Relaxed structures from a DFT study of interstitial O near the interface of SiO2 on Si(001) under 1.5% biaxial tension

They can include metastable forms and reference structures, such as a clean host or a free molecule. Learned potentials proposed many of the starting structures, and made any amorphous part.

A periodic cell (H6O70Si133), relaxed in r2SCAN:
209
Lattice="11.0519 0 0 0 11.0519 0 0.5807 0.1501 29.684" pbc="T T T"
O 8.458 2.716 0.155
O 2.862 8.33 0.168
Si 7.349 1.553 0.589
Si 1.703 7.237 0.61
Si 3.985 9.478 0.596
Si 1.315 1.328 0.694
Si 9.575 3.8 0.735
Si 4.522 4.226 0.705
Si 7.601 7.525 0.704
Si 9.318 9.28 0.66
Si 2.882 5.53 1.844
Si 2.848 0.024 1.941
Si 8.464 5.597 1.865
Si 5.679 8.347 1.871
Si 0.099 8.356 1.927
Si 5.815 2.783 1.997
Si 8.41 11.025 1.988
Si 11.081 2.665 2.122
Si 4.311 6.894 3.218
Si 4.299 1.407 3.251
Si 1.508 4.153 3.256
Si 7.121 4.215 3.32
Si 9.861 6.888 3.288
Si 1.474 9.714 3.314
Si 6.957 9.722 3.321
Si 9.757 1.29 3.433
Si 2.905 2.78 4.606
Si 5.661 5.54 4.633
Si 2.905 8.285 4.58
Si 8.406 8.29 4.596
Si 5.622 0.042 4.675
Si 8.431 2.781 4.688
Si 0.165 5.521 4.655
Si 0.127 11.021 4.737
Si 1.524 1.398 5.994
Si 7.02 1.413 6.015
Si 9.837 4.138 6.011
Si 4.279 4.155 5.979
Si 1.546 6.914 5.979
Si 7.042 6.92 5.982
Si 9.773 9.634 6.017
Si 4.25 9.671 5.978
Si 5.645 2.782 7.35
Si 2.909 5.533 7.345
Si 8.428 5.521 7.324
Si 5.647 8.3 7.329
Si 11.183 8.265 7.333
Si 2.881 11.051 7.334
Si 8.405 11.055 7.347
Si 0.15 2.758 7.364
Si 4.261 1.389 8.671
Si 9.799 1.374 8.707
Si 1.533 4.138 8.698
Si 7.048 4.151 8.69
Si 4.284 6.92 8.706
Si 9.814 6.879 8.681
Si 1.496 9.665 8.68
Si 7.015 9.678 8.694
Si 2.914 2.761 10.047
Si 5.68 5.53 10.041
Si 11.19 5.498 10.035
Si 2.875 8.301 10.046
Si 8.413 8.263 9.997
Si 11.184 11.034 10.046
Si 5.617 11.072 10.024
Si 8.413 2.764 10.057
Si 9.777 9.625 11.348
Si 1.536 1.367 11.382
Si 6.977 1.394 11.384
Si 9.823 4.133 11.409
Si 4.305 4.153 11.393
Si 1.516 6.871 11.384
Si 7.064 6.9 11.398
Si 4.238 9.716 11.393
Si 8.343 10.992 12.635
Si 11.225 2.735 12.719
Si 2.941 5.525 12.745
Si 11.128 8.209 12.697
Si 5.64 8.312 12.664
Si 5.638 2.792 12.802
Si 8.449 5.516 12.777
Si 2.877 11.079 12.812
Si 9.744 1.302 13.894
Si 1.444 9.572 14.007
Si 6.974 9.655 14.046
Si 1.583 4.115 14.08
Si 4.323 6.976 14.068
Si 4.252 1.453 14.214
Si 7.088 4.145 14.152
Si 9.816 6.872 14.18
Si 11.009 10.894 15.238
Si 8.535 2.684 15.358
Si 5.79 5.687 15.443
Si 2.864 8.307 15.404
Si 8.356 8.312 15.433
Si 5.712 11.104 15.439
Si 11.291 5.467 15.458
Si 3.067 3.022 15.628
O 0.985 0.901 15.954
Si 10.257 3.696 16.615
Si 4.021 9.983 16.606
Si 7.392 1.16 16.738
Si 9.484 9.868 16.737
Si 4.262 4.646 16.798
Si 1.824 6.659 16.789
Si 7.128 6.963 16.959
Si 0.791 2.036 17.095
O 2.312 2.626 17.08
H 3.068 10.981 17.134
O 3.106 5.736 17.31
O 8.414 11.019 17.265
O 6.8 2.015 17.988
H 9.788 4.066 17.964
O 10.068 9.03 18.019
O 4.64 9.263 17.997
O 5.063 4.049 18.096
O 1.034 7.276 18.081
Si 5.505 7.965 18.227
O 11.369 1.262 18.42
O 9.668 6.458 18.743
Si 6.342 3.335 18.812
Si 10.7 7.738 18.792
O 7.594 4.405 18.864
Si 8.114 5.958 18.965
O 5.191 7.273 19.601
Si 11.111 1.171 20.016
O 9.505 1.055 20.285
O 5.899 2.829 20.262
O 11.032 8.231 20.286
O 7.788 6.43 20.472
O 0.723 10.825 20.521
O 0.748 2.488 20.64
O 3.374 2.735 20.974
O 7.236 10.712 21.078
O 1.81 4.868 21.247
Si 4.782 7.662 21.17
O 3.241 7.207 21.309
O 5.048 9.223 21.342
Si 11.115 9.538 21.265
Si 4.865 2.282 21.398
Si 8.713 0.209 21.454
Si 1.912 3.239 21.489
O 4.928 0.691 21.614
O 9.621 9.944 21.733
Si 7.303 6.241 22.023
Si 5.88 10.478 21.998
O 5.784 6.805 22.082
Si 2.478 6.037 22.163
O 7.306 4.687 22.464
O 0.943 9.172 22.549
O 8.614 1.209 22.698
O 5.335 2.938 22.786
O 1.639 2.831 23.019
O 3.65 5.31 22.989
O 8.249 7.103 22.973
O 1.421 6.704 23.179
Si 6.477 3.786 23.543
O 6.21 10.245 23.533
H 2.187 3.201 23.722
Si 0.839 8.107 23.768
O 10.382 7.886 24.231
Si 8.374 1.47 24.281
O 7.445 2.815 24.374
Si 8.838 7.484 24.444
O 5.668 4.775 24.543
Si 4.118 5.243 24.529
O 9.812 1.835 24.924
O 7.792 0.216 25.032
O 1.674 8.676 25.007
O 3.061 4.159 25.124
O 8.043 8.717 25.068
Si 6.826 9.866 25.149
O 8.835 6.096 25.323
O 3.959 6.64 25.28
O 5.548 8.732 25.287
H 3.011 10.752 25.561
O 0.924 2.856 25.927
Si 4.677 7.78 26.205
Si 2.347 9.591 26.165
Si 10.456 2.417 26.265
Si 2.181 3.719 26.403
O 9.624 3.775 26.66
Si 9.134 5.335 26.721
O 6.584 10.313 26.822
O 3.451 8.627 26.892
O 5.385 4.242 27.2
O 1.695 5.026 27.212
O 1.197 10.157 27.177
O 3.146 2.779 27.275
O 5.545 6.926 27.311
O 10.547 1.228 27.396
O 5.392 1.539 27.457
O 10.332 6.169 27.475
O 7.753 5.379 27.565
Si 4.66 2.917 27.805
Si 6.168 5.531 27.836
Si 6.177 0.222 28.016
Si 11.253 11.002 28.137
Si 0.615 5.647 28.238
O 10.17 9.965 28.794
O 7.359 0.88 28.974
O 1.403 6.825 29.022
H 7.877 7.449 28.957
O 5.187 10.419 29.007
O 11.161 4.47 29.236
O 1.015 0.474 29.436
O 4.565 3.188 29.397
H 2.521 2.47 29.511
O 5.946 5.443 29.457

A periodic cell (H6O70Si133), relaxed in r2SCAN:
209
Lattice="11.0519 0 0 0 11.0519 0 0.5807 0.1501 29.684" pbc="T T T"
O 2.859 8.35 0.205
O 8.461 2.782 0.299
Si 1.323 1.294 0.732
Si 4.453 4.215 0.709
Si 1.708 7.248 0.664
Si 9.306 9.276 0.722
Si 3.972 9.487 0.682
Si 7.357 1.665 0.829
Si 7.594 7.531 0.763
Si 9.595 3.837 0.892
Si 2.87 5.536 1.895
Si 5.679 8.355 1.926
Si 2.861 0.046 2.016
Si 8.457 5.631 1.96
Si 0.092 8.364 1.978
Si 5.758 2.856 2.098
Si 8.429 11.037 2.071
Si 0.061 2.645 2.189
Si 4.294 1.425 3.332
Si 1.512 4.156 3.313
Si 4.305 6.902 3.264
Si 7.094 4.268 3.399
Si 9.864 6.913 3.361
Si 1.466 9.726 3.363
Si 6.958 9.732 3.377
Si 9.776 1.29 3.507
Si 2.897 8.294 4.618
Si 5.624 0.05 4.729
Si 2.899 2.795 4.671
Si 8.42 2.794 4.724
Si 0.162 5.524 4.702
Si 5.647 5.579 4.707
Si 8.404 8.307 4.655
Si 0.134 11.023 4.804
Si 1.522 1.408 6.046
Si 9.826 4.148 6.049
Si 4.274 4.171 6.029
Si 1.542 6.919 6.016
Si 7.037 6.947 6.038
Si 4.243 9.678 6.016
Si 7.02 1.424 6.056
Si 9.768 9.645 6.069
Si 5.641 2.793 7.381
Si 11.189 2.765 7.399
Si 2.899 5.542 7.383
Si 8.418 5.532 7.356
Si 5.639 8.319 7.373
Si 11.177 8.267 7.365
Si 2.878 11.057 7.37
Si 8.401 11.067 7.386
Si 4.258 1.398 8.695
Si 9.792 1.383 8.739
Si 1.522 4.144 8.724
Si 7.041 4.159 8.713
Si 4.278 6.925 8.732
Si 9.803 6.888 8.706
Si 1.489 9.668 8.702
Si 7.007 9.697 8.727
Si 11.174 5.502 10.047
Si 8.401 8.271 10.016
Si 5.615 11.094 10.049
Si 2.904 2.762 10.064
Si 8.401 2.773 10.072
Si 5.669 5.53 10.058
Si 2.869 8.306 10.057
Si 11.173 11.033 10.063
Si 1.526 1.362 11.39
Si 6.974 1.417 11.408
Si 4.301 4.144 11.406
Si 9.803 4.14 11.415
Si 1.506 6.872 11.376
Si 7.05 6.903 11.402
Si 9.764 9.631 11.364
Si 4.233 9.726 11.39
Si 8.333 11.008 12.648
Si 11.201 2.731 12.705
Si 2.923 5.522 12.722
Si 11.12 8.199 12.686
Si 5.631 8.324 12.651
Si 5.639 2.803 12.835
Si 8.426 5.517 12.777
Si 2.871 11.071 12.809
Si 9.73 1.321 13.911
Si 1.561 4.103 14.039
Si 4.295 6.982 14.02
Si 1.436 9.559 13.984
Si 6.972 9.655 14.039
Si 4.254 1.419 14.209
Si 7.059 4.196 14.189
Si 9.801 6.87 14.156
Si 11.021 10.89 15.212
Si 8.498 2.695 15.375
Si 11.254 5.437 15.407
Si 5.781 5.814 15.433
Si 2.833 8.269 15.366
Si 8.36 8.309 15.401
Si 5.655 11.031 15.458
Si 3.065 3.012 15.55
O 1.05 0.836 15.943
Si 10.282 3.653 16.594
Si 7.357 1.105 16.699
Si 4.225 4.683 16.66
Si 1.784 6.62 16.712
Si 4.084 9.739 16.686
Si 9.496 9.869 16.684
Si 6.966 7.222 16.943
Si 0.837 2.006 17.041
O 2.349 2.612 17.026
O 3.016 5.66 17.237
O 8.448 11.031 17.218
H 3.196 10.676 17.433
O 5.026 3.988 17.901
O 6.753 1.93 17.974
H 9.96 4.032 17.986
O 1.005 7.247 18.004
O 10.091 9.066 17.988
Si 5.491 8.645 18.157
O 7.643 4.403 18.323
O 11.401 1.258 18.388
Si 6.379 3.395 18.554
Si 8.044 5.973 18.648
O 9.607 6.499 18.656
Si 10.685 7.731 18.708
O 6.136 9.923 18.992
O 4.881 7.636 19.309
Si 11.149 1.208 19.978
O 6.009 3.185 20.107
O 7.58 6.077 20.193
O 11.087 8.191 20.209
O 9.552 1.183 20.328
O 4.859 0.803 20.469
Si 5.81 10.545 20.464
O 0.699 10.837 20.507
O 0.808 2.526 20.571
O 3.413 2.959 20.729
Si 4.889 2.357 20.942
Si 4.688 7.806 20.916
O 7.209 11.035 21.091
O 1.767 4.969 21.184
Si 11.056 9.512 21.152
O 3.168 7.354 21.264
O 5.036 9.358 21.281
Si 8.759 0.243 21.404
Si 1.963 3.342 21.355
O 9.501 9.86 21.444
Si 7.1 6.083 21.72
O 5.685 6.848 21.759
Si 2.455 6.14 22.078
O 7.028 4.633 22.439
O 8.311 6.982 22.411
O 5.367 2.522 22.483
O 0.764 9.209 22.536
O 8.873 0.969 22.833
O 1.804 2.857 22.884
O 3.631 5.376 22.889
O 1.409 6.758 23.148
Si 6.301 3.508 23.368
H 2.191 3.369 23.601
O 7.734 7.548 23.639
Si 0.779 8.131 23.733
O 7.325 2.572 24.205
Si 8.26 1.246 24.291
O 10.339 7.849 24.258
O 5.396 4.309 24.445
Si 4.066 5.216 24.426
Si 8.895 7.486 24.819
O 7.446 10.963 24.774
O 1.622 8.708 24.971
O 2.815 4.398 25.075
O 4.305 6.665 25.089
O 9.514 1.57 25.261
O 8.937 5.987 25.444
O 5.772 8.901 25.519
H 3.014 10.731 25.588
O 8.346 8.639 25.827
Si 7.141 9.743 25.812
O 0.831 2.806 25.875
Si 2.35 9.55 26.148
Si 4.799 7.766 26.176
Si 2.093 3.703 26.344
Si 10.409 2.308 26.379
O 9.619 3.679 26.798
O 3.493 8.54 26.765
Si 9.169 5.243 26.866
O 3.195 2.766 27.059
O 5.412 4.246 27.183
O 1.253 10.07 27.241
O 1.645 4.902 27.316
O 5.62 6.92 27.306
O 7.017 10.444 27.262
O 10.67 1.181 27.532
O 5.41 1.532 27.501
O 10.341 6.11 27.605
O 7.769 5.332 27.662
Si 4.64 2.931 27.757
Si 6.182 5.508 27.878
Si 11.322 10.906 28.234
Si 6.199 0.337 28.274
Si 0.639 5.609 28.355
O 10.186 9.9 28.834
O 1.464 6.817 29.04
H 7.88 7.438 29.014
O 5.147 10.439 29.062
O 7.27 1.061 29.233
O 4.466 3.231 29.341
H 2.446 2.375 29.425
O 11.198 4.486 29.4
O 5.892 5.441 29.477
O 1.069 0.316 29.56

A periodic cell (H6O70Si133), relaxed in r2SCAN:
209
Lattice="11.0519 0 0 0 11.0519 0 0.5807 0.1501 29.684" pbc="T T T"
O 8.453 2.704 0.232
O 2.856 8.288 0.186
Si 1.699 7.189 0.633
Si 1.294 1.304 0.668
Si 7.375 1.549 0.749
Si 4.522 4.117 0.68
Si 9.298 9.233 0.731
Si 3.973 9.425 0.653
Si 9.57 3.796 0.799
Si 7.582 7.496 0.761
Si 2.897 5.47 1.83
Si 8.45 5.579 1.919
Si 5.671 8.32 1.928
Si 2.828 11.058 1.942
Si 0.098 8.313 1.96
Si 0.047 2.644 2.137
Si 5.79 2.754 2.067
Si 8.438 10.992 2.076
Si 4.3 6.853 3.236
Si 4.274 1.372 3.288
Si 1.516 4.131 3.274
Si 9.853 6.868 3.331
Si 1.466 9.694 3.33
Si 7.1 4.208 3.365
Si 6.95 9.702 3.374
Si 9.784 1.279 3.478
Si 2.897 2.764 4.637
Si 2.898 8.262 4.592
Si 8.403 8.274 4.637
Si 8.429 2.768 4.711
Si 0.168 5.5 4.676
Si 5.651 5.533 4.673
Si 5.609 11.074 4.713
Si 0.14 11.004 4.772
Si 1.523 1.387 6.026
Si 7.013 1.406 6.036
Si 4.27 4.145 6.006
Si 9.832 4.129 6.034
Si 1.538 6.903 5.998
Si 7.033 6.914 6.016
Si 4.238 9.649 6.002
Si 9.769 9.629 6.044
Si 8.424 5.517 7.344
Si 5.643 2.782 7.369
Si 11.195 2.75 7.386
Si 2.902 5.529 7.365
Si 5.641 8.297 7.357
Si 11.18 8.26 7.352
Si 2.879 11.042 7.358
Si 8.401 11.054 7.368
Si 4.257 1.39 8.684
Si 9.79 1.376 8.728
Si 1.524 4.138 8.714
Si 7.042 4.154 8.709
Si 4.276 6.916 8.725
Si 9.805 6.884 8.696
Si 1.488 9.664 8.698
Si 7.006 9.687 8.712
Si 11.182 5.505 10.042
Si 8.403 8.272 10.008
Si 5.618 11.092 10.039
Si 2.91 2.763 10.058
Si 8.407 2.774 10.071
Si 5.674 5.535 10.06
Si 2.874 8.308 10.056
Si 11.174 11.035 10.063
Si 1.529 1.373 11.39
Si 6.972 1.421 11.404
Si 4.301 4.15 11.407
Si 9.808 4.152 11.417
Si 1.509 6.88 11.381
Si 7.053 6.918 11.408
Si 9.759 9.635 11.363
Si 4.238 9.734 11.393
Si 8.325 11.012 12.65
Si 11.212 2.752 12.71
Si 2.936 5.539 12.733
Si 11.116 8.21 12.69
Si 5.644 8.35 12.67
Si 5.646 2.818 12.837
Si 8.435 5.54 12.785
Si 2.879 11.088 12.813
Si 9.726 1.337 13.891
Si 4.315 7.001 14.037
Si 1.434 9.576 13.979
Si 1.567 4.134 14.057
Si 6.974 9.683 14.08
Si 4.263 1.446 14.22
Si 7.064 4.224 14.195
Si 9.8 6.897 14.183
Si 11.028 10.93 15.198
Si 8.509 2.718 15.358
Si 11.257 5.465 15.438
Si 2.83 8.287 15.359
Si 5.817 5.855 15.471
Si 8.373 8.344 15.452
Si 5.66 11.078 15.503
Si 3.091 3.054 15.56
O 1.06 0.93 15.849
Si 10.27 3.68 16.614
Si 7.377 1.18 16.737
Si 4.25 4.729 16.686
Si 1.791 6.658 16.739
Si 4.061 9.764 16.68
Si 9.517 9.932 16.709
Si 0.855 2.038 17.014
O 2.364 2.648 17.028
Si 6.992 7.26 17.029
O 8.458 11.088 17.242
O 3.029 5.699 17.255
H 3.16 10.689 17.428
O 5.07 4.071 17.934
O 6.853 2.072 18.008
H 9.862 4.046 17.988
O 1.03 7.309 18.033
O 10.119 9.136 18.015
Si 5.449 8.665 18.16
O 0.421 1.189 18.319
Si 6.389 3.485 18.658
O 7.62 4.562 18.667
O 9.644 6.571 18.716
Si 10.716 7.807 18.745
Si 8.063 6.134 18.877
O 6.045 9.97 18.985
O 4.863 7.644 19.318
Si 11.153 1.209 19.896
O 9.539 1.131 20.135
O 5.923 3.178 20.159
O 11.094 8.276 20.249
O 0.742 2.575 20.462
O 7.776 6.451 20.459
Si 5.771 10.548 20.48
O 0.729 10.902 20.542
O 4.825 0.802 20.566
O 3.344 2.924 20.838
Si 4.648 7.809 20.924
Si 4.836 2.358 21.024
O 7.215 10.992 21.029
O 1.715 4.986 21.1
Si 11.084 9.59 21.204
Si 8.747 0.306 21.297
Si 1.859 3.36 21.331
O 3.124 7.356 21.25
O 5.01 9.356 21.296
O 9.54 9.968 21.539
O 5.62 6.859 21.794
Si 7.105 6.239 21.922
Si 2.39 6.134 22.031
O 7.039 4.673 22.345
O 5.366 2.561 22.547
O 8.799 1.266 22.586
O 0.8 9.246 22.575
O 1.545 2.916 22.847
O 3.535 5.331 22.853
O 1.328 6.736 23.089
O 7.893 7.027 23.098
Si 6.32 3.609 23.338
H 2.01 3.312 23.593
Si 0.68 8.09 23.698
O 10.191 7.817 24.043
Si 8.489 1.578 24.116
O 7.409 2.771 24.196
O 5.418 4.439 24.397
Si 3.972 5.144 24.382
Si 8.749 7.257 24.452
O 6.846 10.601 24.519
O 9.848 1.912 24.897
O 8.086 0.221 24.964
O 2.819 4.198 25.023
O 1.429 8.563 25.036
O 8.931 5.832 25.23
O 4.006 6.545 25.154
O 8.042 8.341 25.445
O 5.457 8.686 25.563
H 2.959 10.51 25.576
Si 6.875 9.436 25.709
O 0.921 2.757 26.088
Si 2.197 9.412 26.18
Si 10.436 2.341 26.33
Si 4.528 7.574 26.278
Si 2.21 3.642 26.412
Si 9.19 5.238 26.717
O 9.574 3.654 26.777
O 3.245 8.359 26.89
O 3.334 2.701 27.064
O 6.98 10.176 27.15
O 5.622 4.066 27.162
O 1.126 10.052 27.22
O 5.423 6.733 27.345
O 10.44 1.081 27.365
O 5.507 1.372 27.447
O 1.819 4.889 27.357
O 10.446 6.066 27.367
O 7.816 5.474 27.542
Si 4.793 2.791 27.737
Si 6.233 5.414 27.848
Si 6.272 0.144 28.192
Si 11.186 10.915 28.17
Si 0.665 5.578 28.263
O 10.115 9.894 28.849
O 1.402 6.796 29.028
H 7.865 7.434 29.008
O 5.19 10.311 29.017
O 7.362 0.855 29.156
O 4.597 3.097 29.316
O 11.12 4.46 29.265
O 0.957 0.461 29.424
H 2.501 2.408 29.432
O 6.012 5.308 29.456

A periodic cell (H6O70Si133, charge -2), relaxed in r2SCAN:
209
Lattice="11.0519 0 0 0 11.0519 0 0.5807 0.1501 29.684" pbc="T T T"
O 2.835 8.308 0.173
O 8.431 2.738 0.266
Si 4.453 4.178 0.637
Si 1.671 7.204 0.602
Si 3.955 9.446 0.633
Si 1.294 1.284 0.695
Si 7.575 7.505 0.745
Si 9.288 9.257 0.701
Si 7.337 1.597 0.767
Si 9.552 3.813 0.842
Si 2.857 5.498 1.839
Si 8.433 5.601 1.945
Si 0.079 8.33 1.945
Si 5.657 8.329 1.909
Si 2.838 0.017 1.967
Si 5.748 2.818 2.045
Si 8.412 11.009 2.06
Si 11.086 2.637 2.151
Si 4.286 6.866 3.235
Si 4.278 1.398 3.295
Si 1.5 4.134 3.284
Si 9.85 6.886 3.34
Si 1.457 9.697 3.332
Si 7.075 4.226 3.374
Si 6.942 9.705 3.366
Si 9.765 1.275 3.485
Si 2.89 2.772 4.65
Si 2.89 8.27 4.601
Si 8.396 8.284 4.646
Si 5.612 0.033 4.713
Si 8.413 2.773 4.714
Si 0.158 5.506 4.687
Si 5.634 5.547 4.687
Si 0.129 11.004 4.78
Si 1.517 1.387 6.037
Si 4.265 4.148 6.023
Si 9.822 4.13 6.042
Si 1.537 6.902 6.011
Si 7.029 6.92 6.029
Si 4.238 9.657 6.009
Si 7.014 1.405 6.051
Si 9.767 9.629 6.061
Si 5.643 2.779 7.385
Si 11.19 2.751 7.4
Si 2.9 5.529 7.385
Si 8.42 5.516 7.36
Si 5.641 8.301 7.373
Si 11.18 8.256 7.369
Si 2.878 11.042 7.372
Si 8.403 11.054 7.388
Si 4.262 1.384 8.704
Si 1.526 4.132 8.735
Si 7.046 4.147 8.729
Si 4.281 6.912 8.744
Si 9.81 6.876 8.715
Si 1.494 9.656 8.717
Si 7.012 9.682 8.734
Si 9.795 1.372 8.752
Si 8.413 8.264 10.032
Si 2.917 2.756 10.079
Si 8.412 2.766 10.1
Si 5.678 5.525 10.083
Si 11.187 5.498 10.07
Si 2.882 8.3 10.083
Si 11.183 11.027 10.085
Si 5.623 11.082 10.065
Si 1.546 1.358 11.414
Si 6.978 1.406 11.435
Si 4.311 4.136 11.437
Si 9.82 4.14 11.448
Si 1.521 6.868 11.413
Si 7.063 6.904 11.431
Si 9.774 9.623 11.391
Si 4.25 9.719 11.427
Si 11.233 2.734 12.737
Si 11.138 8.204 12.728
Si 5.659 8.329 12.702
Si 8.337 10.995 12.679
Si 2.95 5.524 12.77
Si 8.443 5.526 12.815
Si 2.893 11.077 12.849
Si 5.651 2.796 12.874
Si 9.752 1.313 13.915
Si 1.466 9.562 14.03
Si 1.593 4.104 14.095
Si 4.34 6.976 14.08
Si 6.993 9.657 14.115
Si 7.079 4.194 14.223
Si 9.811 6.888 14.209
Si 4.278 1.416 14.276
Si 11.043 10.909 15.247
Si 8.532 2.686 15.375
Si 11.267 5.441 15.445
Si 2.885 8.289 15.411
Si 5.84 5.815 15.508
Si 8.383 8.32 15.495
Si 5.678 11.036 15.546
Si 3.1 3.02 15.639
O 1.053 0.929 15.893
Si 10.28 3.665 16.636
Si 1.8 6.646 16.734
Si 7.38 1.164 16.766
Si 4.269 4.709 16.755
Si 4.124 9.731 16.79
Si 9.525 9.917 16.759
Si 0.834 2.003 17.1
O 2.35 2.62 17.084
Si 7.004 7.222 17.058
O 3.023 5.677 17.244
O 8.481 11.091 17.243
H 3.179 10.689 17.432
O 6.766 2.159 17.875
O 5.068 4.141 18.04
H 9.839 4.071 17.983
O 1.023 7.283 18.005
O 10.137 9.102 18.03
Si 5.512 8.609 18.29
O 11.381 1.168 18.363
Si 6.4 3.489 18.718
O 7.645 4.55 18.677
O 9.66 6.55 18.738
Si 10.738 7.78 18.779
Si 8.083 6.113 18.929
O 6.224 9.787 19.102
O 4.893 7.48 19.306
Si 11.169 1.179 20.006
O 7.35 0.605 20.16
O 5.991 3.166 20.212
O 11.19 8.223 20.25
O 0.927 2.527 20.405
O 9.672 1.205 20.468
O 7.801 6.412 20.503
O 0.834 10.84 20.5
Si 6.1 10.547 20.665
O 4.925 0.717 20.762
O 3.479 2.92 20.841
Si 4.648 7.816 20.909
Si 4.945 2.274 21.082
O 1.766 4.932 21.116
O 3.127 7.299 21.208
O 4.873 9.354 21.157
Si 11.075 9.594 21.155
Si 8.464 0.168 21.287
Si 1.988 3.307 21.312
O 9.529 9.907 21.325
O 5.619 6.851 21.81
O 7.148 10.18 21.886
Si 2.424 6.105 22.017
Si 7.102 6.26 21.968
O 7.096 4.702 22.457
O 5.397 2.598 22.616
O 0.742 9.25 22.575
O 8.666 1.034 22.718
O 1.678 2.86 22.841
O 3.567 5.324 22.87
O 1.372 6.729 23.086
O 7.892 7.08 23.127
Si 6.365 3.605 23.411
H 2.166 3.298 23.543
Si 0.705 8.082 23.669
O 10.252 7.734 24.096
Si 8.195 1.283 24.194
O 7.369 2.696 24.306
Si 4.037 5.221 24.388
O 5.454 4.47 24.459
Si 8.748 7.35 24.455
O 7.322 11.077 24.803
O 1.463 8.575 25.016
O 2.854 4.329 25.083
O 4.153 6.689 25.054
O 9.518 1.51 25.157
O 8.805 5.947 25.312
O 8.15 8.563 25.38
O 5.616 8.929 25.458
H 2.882 10.638 25.465
Si 7.04 9.726 25.633
O 0.824 2.759 25.859
Si 4.698 7.766 26.125
Si 2.239 9.482 26.096
Si 10.365 2.275 26.275
Si 2.101 3.634 26.319
O 9.575 3.658 26.681
Si 9.118 5.226 26.716
O 3.401 8.524 26.769
O 3.193 2.683 27.051
O 5.419 4.17 27.147
O 5.554 6.877 27.219
O 1.193 10.065 27.22
O 7.009 10.282 27.189
O 1.658 4.822 27.322
O 10.335 6.064 27.444
O 10.597 1.176 27.485
O 5.436 1.449 27.465
O 7.752 5.335 27.591
Si 4.657 2.848 27.709
Si 6.157 5.478 27.787
Si 6.232 0.224 28.187
Si 11.263 10.916 28.185
Si 0.594 5.573 28.263
O 10.144 9.903 28.825
O 1.403 6.784 28.99
H 7.864 7.399 29
O 5.163 10.37 29.022
O 7.301 0.944 29.174
O 4.495 3.154 29.302
O 11.108 4.493 29.338
H 2.443 2.381 29.419
O 5.865 5.414 29.399
O 1.016 0.34 29.513
